DFT results

Task: estimate the r2SCAN+rVV10 result for a C atom (in CH3; bonded to 3 H, and to P of the surface) of reacted InMe3 (split into C2H6In (on In and P) and CH3 (on P)) on InP(110) (clean surface) (surface coverage 0.68 nm⁻²) (remark: other products may be lower).
Answer: bond distance R(C–H) 1.09 Å, adsorbate–substrate bond distance d(C–P) 1.86 Å and z − z(top heavy atom of the adsorbate-free surface) 1.1 Å

Q: What does PBEsol on HSE06 geometries give for an yttrium-for-germanium substitution in alpha-quartz GeO<sub>2</sub> (charge +1, spin 1, about C1 symmetry, nucleus: O with 1 Ge at 1.70 Å and 1 Y at 2.01 Å, 3.03 Å from the atom with the most spin) (remark: a lower, rearranged state exists; the ground state is unsure)?
A: The a<sub>iso</sub>(¹⁷O) is -2.01 MHz, the ¹⁷O dipolar hyperfine coupling T (A∥ = a<sub>iso</sub> + 2T) is -5.85 MHz, the eQV_zz/h at the ¹⁷O nucleus is -4.67 MHz and the N↑ − N↓ in the atom's Voronoi cell is 0.077 electrons.

Q: What does PBEsol ΔSCF on r2SCAN+rVV10 geometries give for a surface Hf atom (bonded to 5 O and F, and to N of the adsorbate; 3.4 Å below the adsorbate-free surface's top heavy atom) beside intact adsorbed NF3 on HfO<sub>2</sub> (amorphous, 6.7 surface F per nm²) (surface coverage 0.84 nm⁻²) (remark: its lab check passed, but had no case like this; one small patch, and a learned potential made the glass; the surface is metastable, as it has a lower form; its calibration, in a metal, may not carry over; at best metastable, as a reacted form is lower; less sure for a transition metal in a compound)?
A: The Hf 4f7/2 BE (vs. E<sub>vac</sub> of the adsorbate-free surface, one-point calibration to experiment) is 22.19 eV.

Task: estimate the r2SCAN on HSE06 geometries result for the hydrogen interstitial complexed with substitutional magnesium in C in Fd-3m, no. 227 (charge 0, spin 1/2, about Cs symmetry, nucleus: C with 4 C at 1.47 to 1.56 Å, 1.47 Å from the atom with the most spin, mean of 2 alike).
Answer: N↑ − N↓ in the atom's Voronoi cell 0.008 electrons